{"formula": "Zn substituting for one Ru atom 0.8 Å beneath the stepped Ru(10-15) surface", "xc": "BEEF-vdW on rescaled rev-vdW-DF2 geometries", "remark": "the same calculation in rev-vdW-DF2 missed its lab check on pure metals", "substitution energy (Zn taken from solid Zn, Ru returned to solid Ru) [eV]": -0.66, "segregation energy (from the like site 3.9 Å deep, negative if this site is favored) [eV]": -1.03}
{"formula": "single S_Al defect in the first atomic layer of NiAl(110) (Al/Ni termination)", "case": "sulfur relaxes away from the ideal site", "xc": "BEEF-vdW on rescaled rev-vdW-DF2 geometries", "remark": "the same calculation in rev-vdW-DF2 missed its lab check on pure metals", "substitution energy (S taken from gaseous H2S minus H2, Al returned to solid Al) [eV]": 0.63, "segregation energy (from the like site 4.2 Å deep, negative if this site is favored) [eV]": -1.94}